First-principles data

[a symmetry test for piezoelectricity] Bi₂LaO₄Br [P4/mmm]: maximum shear-mode piezoelectric charge coefficient = 0.0 pC/N